DFT results

Calculations on trigonal ZnSnCl6(11-20) [P312, no. 149] with r²SCAN+rVV10 yield a surface formation energy of 0.28 J/m^2.